According to rev-vdW-DF2, Ir(C2H4)2Cp adsorbed on Ir(211) precovered with 4.4 CO per nm² (1.82 nm² cell) has a shortest iridium-iridium bond from adsorbate to surface of 2.59 angstrom, a nearest surface Ir distance from adsorbate C of 2.09 angstrom, a d_max(C-H) within the adsorbate of 1.17 angstrom, a d_max(Ir-C) within the adsorbate of 2.28 angstrom and a maximum C-C bond length within the adsorbate of 1.52 angstrom.